r2SCAN run on Sc₂Pd₁₂Ge₇ in P-6, no. 174 finished: ΔHf = -0.6 eV atom⁻¹
r2SCAN run on La₂AgAu in Pmc2₁, no. 26 finished: ΔHf = -0.6 eV atom⁻¹
r²SCAN+rVV10 run on C12H14CoLiN10O2 in C2/c finished: ΔHf = -0.2 eV atom⁻¹
r2SCAN run on TbDy2YN4 in P2/m finished: ΔHf = -2.0 eV atom⁻¹